Simulation summary

α-AlF₃(011̄2) decorated with a single added AlF₃ unit, ligand transfer F* + Zn(CH3)2 → CH3* + ZnF(CH3), which hands CH3 to the added Al atom (originally bonded to 5 F), 1.92 nm² surface cell
functional: RPBE//r2SCAN+rVV10
remark: r2SCAN+rVV10 missed its lab check on barriers
activation energy from the adsorbed state: 0.55 eV
ΔETS (relative to the separated reactants): 0.91 eV
transition-state energy relative to the adsorbed products: 1.07 eV

gas-phase conversion of NbF₅ to Nb(CH₃S)F₄ via protonolysis by CH₃SH with release of HF
functional: r2SCAN-D4//ωB97X-D3(BJ)
remark: the same calculation in ωB97M-V missed its lab check on activation energies; the saddle lies below the separated products
H(TS) − H(separated reactants) at 298 K on the singlet (S = 0) surface: 18.4 kJ/mol

amorphous InGaZnO₄ surface with 6.9 OH groups per nm², band of the bend of OH bonded to Ga (the lower in wavenumber of 2 such; one mode per cell) at the reacting site after the step O-ZrCl3* + H2O → O-ZrCl2(OH)* + HCl (earlier: ZrCl4 binds at O-H and loses Cl as HCl), cell area 1.2 nm²
functional: PBEsol
remark: such values missed their lab check in r2SCAN+rVV10; one small patch, and a learned potential made the glass; other bonds also changed, which the equation doesn't show; the product may have lower forms
harmonic vibrational frequency: 807 cm-1

wurtzite AlN(0001) thin film sandwiched between TiC(110) electrodes under short-circuit conditions, 8 cation layers thick, rock-salt TiC strained to match the film, single domain
functional: LDA on r2SCAN+rVV10 geometries
remark: not checked against measurements; an electrode reconstructed; an interface reacted
out-of-plane electric field in the film (negative when opposite to the polarization): -2.4 MV/cm

θ-aluminium oxide in C2/m, #12, Mo at an interstitial site (Moᵢ), lowest-energy structure on the migration pathway
functional: r2SCAN
remark: a rival form or path lies close; the supercell may bias an open shell's anisotropy; not checked against measurements
lowest of the three principal elastic dipole components, charge +2, Fermi level pinned to the VBM (positive = lattice dilation): -1.4 eV
P2 (principal elastic dipole components ordered P1 ≤ P2 ≤ P3, positive = expansive), q = +2, EF = E_VBM: 18.0 eV
largest elastic dipole eigenvalue at charge +2, Fermi energy at the valence-band maximum (positive if the lattice expands): 45.9 eV

gaseous Co(C2Me2)(CO)2(NO)⁻, doublet, anion of: (2-butyne)dicarbonyl(nitrosyl)cobalt
functional: ωB97X-D3(BJ)
spin population per CO ligand (Hirshfeld): 0.06
Hirshfeld spin density on NO: 1.66

gas-phase dissociation Mg(OH)(acac)⁻ → Mg(acac)⁻ + OH, acac: acetylacetonato
functional: ωB97M-V//ωB97X-D3(BJ)
remark: not checked against measurements
ΔE of dissociation at 0 K: 4.56 eV

adsorbate-free GaAs(111)A in its (2×2) phase, reaction H2S(g) → SH* + H* (dissociative adsorption; SH goes to the Ga atom and H to the As atom) at two bonded surface atoms (bare Ga and bare As), 1.66 nm² surface cell
functional: r2SCAN+rVV10
S-Ga bond length of the newly formed bond in the product: 2.25 Å
H-As bond length of the newly formed bond in the product: 1.51 Å

ZrO₂ in the tetragonal P42/nmc phase with 3.12% strontium and 6.25% niobium substitution on the cation sublattice, fully relaxed Zr₂₉Nb₂SrO₆₄ supercell, one special quasi-random structure
functional: r2SCAN+rVV10
remark: this method missed its lab check
total energy difference with respect to the polar Pca2_1 polymorph: 13.6 meV per formula unit

an SnS-type monolayer of SnGeTe2 (Ge and Te above, Sn and Te below), uniform polarization reversal at fixed lattice
functional: r2SCAN+rVV10
remark: not checked against measurements
activation barrier for polarization switching: 90.74 meV per 4-atom cell

amorphous indium gallium oxide with an atomic In:Ga ratio of 1:2, O atom (bonded to 3 Ga at 1.87 to 1.92 Å), melt-quench model no. 4, without defects
functional: r2SCAN with semicore states
remark: such values missed their lab check; a learned potential made the glass
NQCC C_Q for ¹⁷O: 5.43 MHz

gaseous Bi(OMe)2, name: dimethoxobismuth
functional: binary-encounter-Bethe (BEB) theory on G0W0 levels//ωB97X-D3(BJ)
remark: not checked against measurements
total electron-impact ionization cross section at 50 eV: 14.0 Å²
total electron-impact ionization cross section at 70 eV: 14.7 Å²
total electron-impact ionization cross section at 100 eV: 14.3 Å²
total electron-impact ionization cross section at 200 eV: 11.4 Å²
total electron-impact ionization cross section at 500 eV: 6.69 Å²
total electron-impact ionization cross section at 1000 eV: 4.06 Å²

Zr-O bond-breaking reaction in wet etching of Zr silicate by aqueous HCl (cluster model Zr(OSiH₃)₂(OH)-OSiH₃), 3 additional explicit water molecules, 1 M preassociated etchant, incoming ligand binds to the metal first
functional: LC-ωPBE-D3(BJ)/SMD//B3LYP-D4
remark: this method missed its lab check; B3LYP-D4 and ωB97M-V disagree, so the saddle may be misplaced; the metal has fewer neighbors than in many solids, so may react far more easily than its film; the metal may hold too few waters; ωB97M-V's barriers on metals are below measured ones; forms with a further bridge, which can be much lower, were left out
ΔG‡ at 25 °C (maximum rise in G from the reactants or any prior minimum): 57.0 kJ/mol
log10(k_Eyring/s⁻¹) per bond at 25 °C with 1 mol/L pre-associated etchant: 2.8

bare MgO(100), ligand transfer O* + SiF4 → O-SiF3* + F*, which hands F to a top Mg atom (originally bonded to 5 O), 1.41 nm² cell
functional: r2SCAN+rVV10
remark: not checked against measurements
adsorption energy of the reactant in the initial state, negative when bound: -1.94 eV

the second intermediate in the aqueous cleavage of the Si-N bond of SiF3-NHSiH3 (a cluster model of silicon nitride) by HF2⁻, 2 further explicit waters, etchant at 1 mol/L, associative path; at this point: adduct
functional: B3LYP-D4/C-PCM
length of the Si–N bond to the leaving group: 1.803 Å

hydroxylated monoclinic (1̄11) HfO₂ with surface densities of 2.3 × 10¹⁴ cm⁻² terminal OH, 2.3 × 10¹⁴ cm⁻² bridging OH and 2.3 × 10¹⁴ cm⁻² H₂O, C atom (in C8H25N4Sn; bonded to 3 H and N; C-N 1.45 Å; one of 6 alike) of reacted Sn(NMe2)4 (turned into C8H25N4Sn (with H from the slab, on Hf and O)), surface coverage 0.76 nm⁻²
functional: r2SCAN ΔSCF on r2SCAN+rVV10 geometries
remark: its lab check passed, but had no case like this; other products may be lower
binding energy Eb of the carbon 1s level with respect to the vacuum level of the surface without adsorbates (calibrated to one measured line): 290.21 eV